First-principles data

r²SCAN+rVV10 gives trigonal SbP2O6F2 in P-3, #147 a K_0 of 27 GPa. r2SCAN predicts that hexagonal ZrPdZn4 in P6/mmm, #191 has a K_0 of 126 GPa.